Within PBEsol, Hg3AsSe4I (P6_3mc) (P = 4.5 GPa) is found to have an orientationally averaged effective hole mass (harmonic average) of 0.734 m₀.
Pd2Au3Ag (C2/m) was studied in PBEsol, where its density of states N(E) averaged over approximately EF ± 0.2 eV equals 0.341 states/eV per atom.